Simulation summary

TPSS predicts that RbLiWO4 [No. 173] (in the RbLiCrO4 lattice) has a calculated energy band gap of 5.2 eV.
DFT (PBEsol) predicts that Rh4Co4Hg4Al3Ga [No. 215] has a lattice parameter a of 6.105 Å, a ρ_calc of 11.68 g/cm3, an average nearest-neighbor distance ⟨dNN⟩ of 2.640 Å, a minimum first-shell distance around Rh of 2.642 Å and a maximum first-shell Rh–neighbour separation r_max of 2.645 Å.
MACE-MPA-0 (machine-learned potential) gives TiNi4Au [No. 216] (under 5 GPa) a mean atomic volume of 12 Å3/atom.
r²SCAN+D3(BJ) gives W4Te7S [No. 6] ((001)-plane biaxial strain: -1.5%) a maximum first-shell W–neighbour separation r_max of 2.867 Å and a lattice strain perpendicular to the (001) planes of 1.299 %.
hybrid DFT (HSE06) gives Li5HCl4 [No. 139] a lattice parameter a of 3.532 Å, a c lattice constant of 24.96 Å, a ρ_calc of 1.893 g/cm3, an average nearest-neighbor distance ⟨dNN⟩ of 2.302 Å, a minimum first-shell distance around H of 2.046 Å and a maximum first-shell H–neighbour separation r_max of 2.046 Å.
PBEsol+SOC gives Cr2Fe [No. 164] a magnetic moment per atom of 0.7 μB/atom.
rSCAN gives La3AgN3 [No. 123] an electronic DOS in a window of about ±0.2 eV centered on the Fermi energy of 0.304 states/eV per atom.
PET-OMat-S (machine-learned potential) gives YZn2O6 [P-31m] (remark: doubtful: it relaxed to a cell whose proportions differ from the given one's by over 8%) a mean atomic volume of 13 Å3/atom.